First-principles data

C15 CaPt2 (Fd-3m)
functional: DFT-PBEsol
density of states N(E) averaged over approximately EF ± 0.4 eV: 0.611 states/eV per atom

SnGeS2Se2 (Pm), sheet, 2 layers
functional: DFT-PBEsol
remark: doubtful
electron affinity χ: 6.00 eV

ordered Ta₀.₅Nb₀.₅C(100) (C2/m, no. 12), film thickness 11.1 Å
functional: DFT-r2SCAN
E_vac − EF: 3.53 eV

InGa3B2P6 (P3m1)
functional: HSE06@PBE
calculated maximum gap around the Fermi energy: 0.913 eV
calculated ε(lowest unoccupied) − ε(highest occupied): 0.913 eV

C₁₂Ge₂PbSi₉ (P3m1, no. 156)
functional: DFT-PBEsol
cell volume per atom: 11.2 Å³/atom

ScVAlAs (Pmn21), (100) surface, 3.7 Å film
functional: BLYP
E_vac − EF: 3.41 eV

diamond cubic Si
functional: DFT-r2SCAN
longitudinal acoustic velocity (polycrystalline average): 9.044 km s⁻¹
transverse sound velocity vt of the polycrystalline aggregate: 5.464 km s⁻¹
Debye characteristic temperature from elastic data: 661.1 K
experiment: longitudinal speed of sound 9 km/s (cubic), transverse speed of sound 5420 m/s (average value), Debye temperature 647 K (calorimetric, low-temperature limit, T to 0 K)

SeTeW (P6₃mc, no. 186), nanosheet, N = 2 layers
functional: DFT-HSE06
remark: doubtful
electron affinity χ: 4.41 eV